Computed values

PBEsol gives Pb2LaNbO6 (space group Pmm2) (-2% uniaxial strain along [001]) a longest distance from Pb to its first shell of neighbours of 2.782 Å and a mean transverse strain of 0.452 %.
PBE gives Mo6PbSe4S4 (space group P-1) (-0.5% biaxial strain in the (001) plane) a longest distance from Pb to its first shell of neighbours of 3.286 Å and a strain normal to the (001) plane of 0.428 %.
r2SCAN predicts that Ag2PbGeTe4 (space group Ama2) (-2.4% biaxial strain in the (001) plane) has a longest distance from Pb to its first shell of neighbours of 3.919 Å and a strain normal to the (001) plane of 2.442 %.
r2SCAN predicts that Pb4GeSn3 (space group P2) (+2% uniaxial strain along [001]) has a longest distance from Pb to its first shell of neighbours of 2.977 Å and a mean transverse strain of -0.689 %.